Simulation summary

Sc4Rh2PdZn (No. 166), neutral vacancy on the zinc sublattice (VZn), supercell of 32 atoms by PBEsol => density of states within about 0.4 eV of the Fermi level 0.613 states/eV per atom
ZrCoSi2 (No. 71), vanadium incorporated on the zirconium sublattice (14-fold site), 1 out of 8 by HSE06 => density of states within about 0.4 eV of the Fermi level 0.264 states/eV per atom, spin polarisation near the Fermi level -0.92 %, net spin moment of the cell 2.278 μB, largest spin moment on one atom 2.502 μB
Nb2ZnAl3 (No. 194) by r2SCAN => density of states within about 0.4 eV of the Fermi level 0.354 states/eV per atom
V2CrMn (P4/mmm), Sb substituting for Cr, 1 in 8 by vdW-DF2 => density of states within about 0.4 eV of the Fermi level 0.689 states/eV per atom
Mg7Sc7P2Se12 (P1), middle pair by PBEsol => density of states within about 0.4 eV of the Fermi level 0.484 states/eV per atom
Hf2Co3Ge (No. 194) by r2SCAN => density of states within about 0.4 eV of the Fermi level 0.806 states/eV per atom
Ca2Au3Zn4Sn (C222), Ni substituting for Au (8-fold site), 1 in 9 by r2SCAN => density of states within about 0.4 eV of the Fermi level 0.395 states/eV per atom
IrCuB (No. 43), neutral iridium on the boron site (IrB), supercell of 24 atoms by PBEsol => density of states within about 0.4 eV of the Fermi level 0.431 states/eV per atom
Ag3AsO4 (No. 218), aluminum incorporated on the silver sublattice (AlAg), 16.7% Al doping by HSE06 => density of states within about 0.4 eV of the Fermi level 0.187 states/eV per atom
MoPd12Au3 (No. 123), neutral vacancy on the palladium sublattice (VPd) (site 2 of 5), supercell of 32 atoms by r2SCAN => density of states within about 0.4 eV of the Fermi level 1.035 states/eV per atom
Y2Co17 (No. 166) by PBEsol => density of states within about 0.4 eV of the Fermi level 1.144 states/eV per atom, spin polarisation near the Fermi level -62.90 %, largest spin moment on one atom 1.683 μB
PtCuAl6 (No. 47), zinc incorporated on the aluminum sublattice (ZnAl) (site 1 of 3), 1 out of 24 by PBEsol => density of states within about 0.4 eV of the Fermi level 0.375 states/eV per atom
Fe2Pt2PdNi3 (No. 99), neutral vacancy on the iron sublattice (VFe) (next to 4 Ni, 4 Pd and 4 Pt), supercell of 32 atoms by PBEsol => density of states within about 0.4 eV of the Fermi level 0.907 states/eV per atom, spin polarisation near the Fermi level -44.79 %, net spin moment of the cell 33.25 μB, largest spin moment on one atom 3.144 μB
TaWMo2Se8 (No. 8), niobium incorporated on the molybdenum sublattice (NbMo) (site 1 of 2), 1 out of 4 by r²SCAN+D3(BJ) (remark: doubtful: the cells may differ in a second way, such as a distortion that only some of them made, so their differences needn't come from the stated change) => density of states within about 0.4 eV of the Fermi level 0.410 states/eV per atom
Sc3FeC3 (No. 63) by HISS => density of states within about 0.4 eV of the Fermi level 0.274 states/eV per atom, spin polarisation near the Fermi level 18.07 %, largest spin moment on one atom 2.170 μB
TiW3 (No. 225), neutral vacancy on the titanium sublattice (VTi), supercell of 32 atoms by SCAN+rVV10 => density of states within about 0.4 eV of the Fermi level 0.729 states/eV per atom
Ca4RhPd3 (P4/mmm), neutral Pd-on-Rh antisite, 32-atom cell by OFR2 => density of states within about 0.4 eV of the Fermi level 0.393 states/eV per atom
Sr4HfTi3O11 (No. 6) by PBEsol => density of states within about 0.4 eV of the Fermi level 0.290 states/eV per atom, spin polarisation near the Fermi level 13.95 %, largest spin moment on one atom 0.308 μB, energy of mixing from Sr4Ti4O11 and Sr4Hf4O11 in the Pmm2 structure 5.514 meV/atom
SrNi12B6 (R-3m) by optB88-vdW => density of states within about 0.4 eV of the Fermi level 0.505 states/eV per atom
hexagonal WC, zirconium incorporated on the tungsten sublattice (ZrW), 1 out of 18 by HSE06 => density of states within about 0.4 eV of the Fermi level 0.187 states/eV per atom
CrWCo10 (No. 8) by PBEsol (remark: doubtful: it relaxed to a cell whose proportions differ from the given one's by over 8%) => density of states within about 0.4 eV of the Fermi level 1.199 states/eV per atom, spin polarisation near the Fermi level -13.54 %, largest spin moment on one atom 1.433 μB, energy of mixing from CrCo5 and WCo5 in the Amm2 structure -2.532 meV/atom
Hf2Ir2Co2InGa (No. 115), neutral iridium on the hafnium site (IrHf) (site 1 of 2), supercell of 32 atoms by PBEsol => density of states within about 0.4 eV of the Fermi level 0.515 states/eV per atom, spin polarisation near the Fermi level 7.86 %, net spin moment of the cell 8.8 μB, largest spin moment on one atom 1.101 μB
Zr6IrTe2 (No. 157), hafnium incorporated on the zirconium sublattice (HfZr) (14-fold site), 1 out of 18 by r²SCAN+SOC => density of states within about 0.4 eV of the Fermi level 0.625 states/eV per atom
Ag7Cu (Fm-3m) by HSE06 => density of states within about 0.4 eV of the Fermi level 0.229 states/eV per atom
Nb2W2S7Se (No. 1), neutral selenium on the sulfur site (SeS) (site 5 of 7), supercell of 24 atoms by rVV10 => density of states within about 0.4 eV of the Fermi level 0.515 states/eV per atom
Fe4RuSi7 (No. 139), close dopant pair by SCAN => density of states within about 0.4 eV of the Fermi level 0.325 states/eV per atom
Ba2Nb5O9 (No. 123) by LDA => density of states within about 0.4 eV of the Fermi level 0.218 states/eV per atom
Ba2Ni2As2N (No. 2) by HSE06 => density of states within about 0.4 eV of the Fermi level 0.440 states/eV per atom
ordered In0.625Ga0.375 (No. 69) by PBEsol => density of states within about 0.4 eV of the Fermi level 0.433 states/eV per atom, shear modulus (Hill average) 8.34 GPa, Young's modulus (Hill average) 23.68 GPa, highest zone-centre vibration of the computed cell 148.5 cm⁻¹, Poisson's ratio (Hill average) 0.420, longitudinal speed of sound in a polycrystal 2.908 km/s
RhZnSn (F-43m), Ni substituting for Zn, 1 in 8 by HSE06 => density of states within about 0.4 eV of the Fermi level 0.416 states/eV per atom
Ba2Pd6BAs (No. 166), phosphorus incorporated on the boron sublattice (PB), 1 out of 4 by r²SCAN+D3(BJ)-ATM => density of states within about 0.4 eV of the Fermi level 0.486 states/eV per atom
Ni3CuAl4 (Im-3m), neutral Cu-on-Al antisite, 32-atom cell by HSE06 => density of states within about 0.4 eV of the Fermi level 0.267 states/eV per atom